Calculated properties

Compound, Symmetry, Case, Theory, Result
triclinic Fe3O2F5, "P-1, no. 2", transition: Curie, "r²SCAN+U fit to orders, mean field", MFA Curie temperature from a fit to different magnetic orderings 746 K
hexagonal LaInGa, "P63/mmc, no. 194", -, DFT (r2SCAN), modulus of rigidity 39 GPa; Young's modulus 97 GPa